Calculated properties

Ga-Zn-O in the amorphous phase (Ga:Zn at. ratio 2:1), O atom (neighbours Ga at 1.89 Å (which has 4 O), Ga at 1.92 Å (4 O), Ga at 1.94 Å (4 O); 2.19 Å from the defect) at an O vacancy (charge +2; the missing O was bonded to 3 Ga; nearest metals Ga at 1.7 Å, Ga at 1.9 Å, Ga at 2.5 Å, Ga at 3.3 Å and Zn at 3.3 Å) / r²SCAN with half a core hole (remark: such values missed their lab check; a learned potential made the glass; includes a lasting rearrangement of the glass) / defect-induced shift of the same atom's O K-edge onset 0.37 eV / O K-edge absorption centroid shift relative to the same atom without the defect -0.30 eV
third intermediate in the aqueous cleavage of the Si-N bond of SiF3-NHSiF3 (a cluster model of silicon nitride) by water, 3 further explicit waters, in pure water, associative path; at this point: adduct / B3LYP-D4/C-PCM / distance between the central Si and the leaving N 2.039 Å / length of the new Si-O bond 1.638 Å / bond angle between the newly attached and departing groups 84 °